Calculations on MoSn2 (0001) (P6222) (9.8 Å film) with LDA yield a surface formation energy of 1.3 J m-2. With PET-OMat-S (machine-learned potential), we obtain for In3Ga2 (I4/mmm) a bulk modulus K of 37 GPa. Calculations on Ce4IrRuFe2Si4 (I-42m) with SevenNet-l3i5 (machine-learned potential) yield a bulk modulus K of 80 GPa. With LDA, we obtain for a neutral Ga antisite on the Al site (Ga_Al) in Ga3AlO6 (R3) (40-atom cell, from the pure elements) (remark: doubtful: it includes the strain energy of another functional's geometry) a formation energy of 2.9 eV. Calculations on Sr2CaF6 (11-20) (P-3m1) (7.9 Å film) with HSE06 yield a calculated E_g of 7.2 eV. With r2SCAN, we obtain for HfTaB2 (110) (P4/mmm) (4.7 Å film) an electron work function of 4.9 eV. With vdW-DF-C09, we obtain for wurtzite AlN (P63mc) a ΔH_f of -1.7 eV/atom. When it is measured, the formation enthalpy is -318 kJ/mol (hexagonal, 298 K). Calculations on Zr3CN2 (P-3m1) with PBEsol yield a near-Fermi-level density of states (DOS, window half-width ≈ 0.4 eV) of 0.303 states/eV per atom.